Simulation summary

- Ra2BaI3F3 (Pmmn, #59): r²SCAN net magnetic moment 0.00 μB per atom
- LiBeB3N4 (P6_3/mmc, #194): r2SCAN+rVV10 net magnetic moment 0.00 μB per atom
- BaZnGe (P6_3/mmc, #194): r2SCAN+rVV10 net magnetic moment 0.00 μB per atom
- CaBi (P63/mmc): r²SCAN net magnetic moment 0.00 μB per atom
- CsSnSb (Imm2): r2SCAN+rVV10 net magnetic moment 0.00 μB per atom
- Na2CaMgF6 (P2_1/c, #14): r²SCAN net magnetic moment 0.00 μB per atom
- Ag3SCl (R3m, #160): r2SCAN+rVV10 net magnetic moment 0.00 μB per atom
- Na2BeI4 (Fddd, #70): r2SCAN+rVV10 net magnetic moment 0.00 μB per atom
- K3SiF7 (P4/mbm): r2SCAN+rVV10 net magnetic moment 0.00 μB per atom
- cubic sodium magnesium hydride: r²SCAN net magnetic moment 0.00 μB per atom
- WNSCl (C2, #5): r2SCAN+rVV10 net magnetic moment 0.00 μB per atom
- Cs7S4I8 (C222, #21): r2SCAN+rVV10 net magnetic moment 0.00 μB per atom
- TiReTc (P4/mmm, #123): r²SCAN net magnetic moment 0.00 μB per atom
- CaTiN2 (Pmmn, #59): HSE06 net magnetic moment 0.00 μB per atom
- SrIn3Ge (I4mm, #107): r²SCAN net magnetic moment 0.00 μB per atom
- CsPbClF2 (Cm, #8): r2SCAN+rVV10 net magnetic moment 0.00 μB per atom
- Sn2PS (R-3m, #166): r²SCAN net magnetic moment 0.00 μB per atom
- CsKTeO3 (P-3m1, #164): r²SCAN net magnetic moment 0.00 μB per atom
- LiLaSbAs (P4/nmm, #129): r2SCAN+rVV10 net magnetic moment 0.00 μB per atom
- ZnGaTeCl3 (C2/m, #12): optB86b-vdW net magnetic moment 0.00 μB per atom
- SbCl5 (Pmmn): rev-vdW-DF2 net magnetic moment 0.00 μB per atom
- ZrVO3(PO4) (Pca2_1, #29): r²SCAN net magnetic moment 0.00 μB per atom
- potassium tetraperoxovanadate (I-42m, #121): r²SCAN net magnetic moment 0.00 μB per atom
- lead(II) oxide (P2_13, #198): r²SCAN net magnetic moment 0.00 μB per atom